Computed values

RPBE on rescaled r2SCAN geometries predicts that a self-supporting film (orientation (100), thickness 0.98 nm) of AlPt (#198) (8 atomic layers, both surfaces Al/Pt-terminated and cut 0.92 Å above the next Al/Pt plane, T = 300 K, transport along the lower-conductivity in-plane <100> direction) (remark: not checked against measurements) has a G_ball/W (ΔEF = -0.2 eV) of 4.92 G₀/nm, a G_ball/W (ΔEF = -0.1 eV) of 5.21 G₀/nm, a G_ball/W (ΔEF = +0.1 eV) of 5.41 G₀/nm and a G_ball/W (ΔEF = +0.2 eV) of 5.12 G₀/nm. HSE06 (partly with r2SCAN force constants) + T-matrix and Boltzmann transport gives a substitutional Ta impurity at the Si site (Ta_Si) in β-N4Si3 (q = +1, n_def = 1 × 10²⁰ cm⁻³, no scattering by free carriers) (remark: the same calculation in r2SCAN missed its lab check on dopants that give free carriers; the defect's scattering is probably a little low; this method makes the pure crystal's conductivity far too high) an avg. phonon-defect relaxation rate 1/τ_def (f = 2 THz) of 12 ns⁻¹, an avg. phonon-defect relaxation rate 1/τ_def (f = 3 THz) of 350 ns⁻¹, an avg. phonon-defect relaxation rate 1/τ_def (f = 4 THz) of 480 ns⁻¹, an avg. phonon-defect relaxation rate 1/τ_def (f = 6 THz) of 130 ns⁻¹, an avg. phonon-defect relaxation rate 1/τ_def (f = 8 THz) of 120 ns⁻¹ and an avg. phonon-defect relaxation rate 1/τ_def (f = 12 THz) of 110 ns⁻¹. DFT (PBEsol) predicts that B2LaRh3 (#191) (structure optimized with r2SCAN) has a vF (Fermi-surface average) of 5.54 ×10⁵ m/s. hybrid DFT (HSE06) gives MgZn2-type BaNa2 (structure optimized with r2SCAN) (remark: a lower, magnetic state may exist) a vF (Fermi-surface average) of 4.35 ×10⁵ m/s. LAK ΔSCF on r2SCAN geometries predicts that the mean line of the regular O atoms 3 to 5.5 Å from the metal in the orthorhombic Hf0.5Zr0.5O2 in a stack of TiN(111)/orthorhombic Hf0.5Zr0.5O2/TiN(111) stack with 5.6 additional O atoms per nm² (remark: one small model of the interface; the oxide has a head-to-head domain wall; the oxide's binding energies are probably too high) has an O 1s BE (vs. EF, calibrated to one measured line) of 531.75 eV. optB88-vdW//rev-vdW-DF2 predicts that SiO adsorbed on Si-terminated PtSi(011) (axes b < a < c) (remark: the same calculation in rev-vdW-DF2 missed its lab check on binding energies) has a Gibbs adsorption energy within the harmonic approximation at 200 °C and 10 Pa of -1.32 eV, a Gibbs adsorption energy within the harmonic approximation at 300 °C and 10 Pa of -1.07 eV and a Gibbs adsorption energy within the harmonic approximation at 400 °C and 10 Pa of -0.82 eV. PBEsol ΔSCF on r2SCAN+rVV10 geometries gives a C atom (bonded to H, 2 C and Ru, and to W of the surface; one of 2 alike) of intact adsorbed Ru(EtCp)2 on clean W(110) (adsorbed at a surface density of 0.88 × 10¹⁴ per cm²) (remark: its lab check passed, but had no case like this; partly dissociated, with a bond stretched by over 18%) a C 1s BE (vs. EF, one-point calibration to experiment) of 284.62 eV. DFT (PBEsol) gives decohesion at a (0001) layer of lithium atoms substituting for cobalt in Co (#194) (Γ_Li = 4.78 nm⁻² (1 per 4 primitive 2D cells), cell charge q = 0, cleaved between atomic planes spaced by 1.98 Å) an energy per unit area to pull the two half-crystals rigidly apart by 0.25 Å of 0.374 J/m^2, an energy per unit area to pull the two half-crystals rigidly apart by 0.45 Å of 0.957 J/m^2, an energy per unit area to pull the two half-crystals rigidly apart by 0.55 Å of 1.281 J/m^2, an energy per unit area to pull the two half-crystals rigidly apart by 0.65 Å of 1.606 J/m^2, an energy per unit area to pull the two half-crystals rigidly apart by 0.9 Å of 2.364 J/m^2 and an energy per unit area to pull the two half-crystals rigidly apart by 1.4 Å of 3.491 J/m^2. rev-vdW-DF2 predicts that MoOBr4/MoSi2(10-11) (hexagonal phase, Si termination) (remark: the surface itself rearranges) has a change in zero-point energy upon adsorption of 0.02 eV, a Bader net charge Q_ads of -2.38 e, a ΔΦ (after minus before adsorption) at one adsorbate per 1.07 nm² of 0.45 eV and a largest harmonic frequency of the adsorbed species of 569 1/cm. rev-vdW-DF2 gives the reaction Al(CH3)* + H* → Al* + CH4* on Al/Co-terminated CoAl(110) (remark: a lower path, on which other bonds change too, may exist) an Al-C bond length in the transition state (breaking bond) of 2.16 Å, a C···H distance in the TS geometry (bond making) of 1.42 Å, a ν‡ (magnitude of the imaginary frequency, fixed slab) of 1320 1/cm, a q_ads(TS), net Bader charge of 0.83 e and a change in forward activation energy on including zero-point energy of -0.02 eV. ωB97M-V//ωB97X-D3(BJ) predicts that the gas-phase dissociation [(CuBr)2]⁻ (rearranged) → CuBr⁻ + CuBr (remark: not checked against measurements) has a fragmentation energy at 0 K of 2.39 eV. hybrid DFT (HSE06) predicts that a Si atom (bonded to 2 O at 1.65 Å and 2 Si at 2.31 to 2.37 Å; 0.7 Å into the amorphous SiO2 from the interface) in a stack of SiO2 on Si(001) under 1.5% biaxial compression (remark: one small model of the interface) has an IAO partial charge on Si in the ground state of 1.05 e. PBE0-D3(BJ)//ωB97X-D3(BJ) gives the gas-phase dissociative electron attachment e⁻ + GeF4(NH3) → GeF3(NH3)⁻ (as loosely held pieces) + F (remark: not checked against measurements) a thermochemical onset at 0 K of 1.83 eV. optB88-vdW//rev-vdW-DF2 gives the reaction Nb(N(CH3)2)2* → Nb(N(CH3)2)* + N(CH3)2* on Si-terminated NbSi2(10-12) (remark: the same calculation in rev-vdW-DF2 missed its lab check) an activation energy (Ea) relative to the adsorbed reactant state of 0.57 eV. DFT-LDA gives an α-In2Se3-type monolayer of In2Se3 (uniform polarization reversal at fixed lattice) (remark: not checked against measurements; rough) a barrier out of a deeper well on the path of 56 meV per 5-atom cell. HSE06 on r2SCAN+rVV10 geometries predicts that Y substituting for Al at the 180° domain wall on (21-30) in wurtzite AlN (IDB* wall with kinks 2½ cells apart that move as it steps, under +4% biaxial strain transverse to the polar axis, one defect of charge 0 per 83 Å² of wall) (remark: not checked against measurements) has a defect binding energy at the domain wall, where positive values favor binding of 0.189 eV and an absolute domain-to-domain energy difference of the defect of 0.000 eV. PBE0-D3(BJ)//ωB97X-D3(BJ) predicts that the product complex of the gas-phase ligand exchange Zn(C2H5)2 + AlH3 → ZnH(C2H5) + AlH2(C2H5) (singlet) (remark: not checked against measurements) has a relative enthalpy ΔH at 298 K (isolated reactants taken as zero) of -129.7 kJ/mol. RPBE//r2SCAN+rVV10 gives the reaction Br* + H* → HBr(g) (recombinative desorption) at an atom of a step's edge and the lower terrace's nearest (Si-Br and C-H) on stepped 4H-SiC(000-1) surface with bilayer steps, H-terminated except at the reaction site (lateral cell area of 2.62 nm²) (remark: r2SCAN+rVV10 missed its lab check on barriers; a spin crossing wasn't calculated; other bonds change too) a backward barrier from the adsorbed products of 0.21 eV and an overall reaction barrier, maximum energy rise from any state to a subsequent state, including product desorption of 3.84 eV. r2SCAN+rVV10//rev-vdW-DF2 gives splitting of CH3CH* into co-products CH3* and CH* on the (10-15) face of ruthenium (remark: not checked against measurements) a reaction energy for separately adsorbed reactants and products of -0.77 eV. DFT (r2SCAN) gives Y-doped zinc-blende Ga0.75Sc0.25N (16.7% of cations replaced) (zero stress, one Ga28Sc12Y8N48 special quasirandom structure (SQS)) (remark: not checked against measurements) a ΔE vs. wurtzite (B4) of 79.3 meV per formula unit. one-shot HSE06 on r2SCAN+rVV10 orbitals and geometries gives a free-standing (001) film of 6 cation layers cut from monoclinic (P21/c) HfO2 (2×1 cell, bare, doped with 1 La for Hf and 1 interstitial H per 53 Å² cell, dopants in the second cation layer) (remark: not checked against measurements; includes a lasting rearrangement of the host; includes a move of the H to the surface) a solution energy with chemical potentials set by H2O, hexagonal La2O3 and monoclinic HfO2 of 0.238 eV per La. r2SCAN+rVV10 predicts that the reaction [C4H10N]* + MoO2Cl2 → Cl* + [C4H10N]MoO2Cl* at a full inhibitor layer of butylamine (bound by BuNH2 → C4H10N* + ½ H2; 5.9 per nm²), less one molecule per cell, on clean Mo(110) (slab cell with a surface area of 1.54 nm²) (remark: not checked against measurements; other bonds change too) has a ΔEr for forming the adsorbed products from the non-interacting reactants of -4.59 eV and an energy of the separated products relative to the separated reactants of -0.23 eV. r2SCAN with semicore states predicts that a Ga atom (bonded to 5 O at 1.89 to 2.01 Å) in amorphous In-Ga-Zn oxide (In:Ga:Zn = 1:4:1) (defect-free, quenched sample 2) (remark: such values missed their lab check; a learned potential made the glass) has a gallium-71 quadrupolar coupling C_Q of -20.1 MHz. r2SCAN with a full core hole gives the mean spectrum of 32 random O atoms in non-crystalline Ga2O3 (without defects, with a broadening of 1 eV, energy calibration based on the measured peak position of ZnO) (remark: not checked against measurements; a learned potential made the glass) an O K-edge XANES peak height (absolute cross section, peak 1 of 2) of 1.14 Mb and a X-ray absorption cross-section σ at the 2nd of 2 O K-edge peaks of 0.83 Mb.